DFT results

According to DFT-r2SCAN, Fe₃Ti [Cmcm] has a titanium 3d occupation number per atom of 3.0, an occupied Ti 3d band center relative to the Fermi level of -2.08 eV, an iron 3d occupation number per atom of 6.8 and an occupied Fe 3d band center relative to the Fermi level of -2.27 eV.

At the DFT-r2SCAN level, Y3Zr3Rh9Si2 [P-62m] shows a bulk modulus B0 of 165 GPa.

At the r²SCAN+rVV10 level, SnCl₄·5H₂O [C2/c] shows an effective mass of electrons of 0.85 m0.

At the DFT-r2SCAN level, Mo₅VNb₂ [I4/mmm] shows a second-order elastic constant C11 of 432 GPa, a second-order elastic constant C12 of 145 GPa, a second-order elastic constant C13 of 145 GPa, a second-order elastic constant C33 of 429 GPa, a second-order elastic constant C44 of 74.1 GPa and a second-order elastic constant C66 of 74.7 GPa.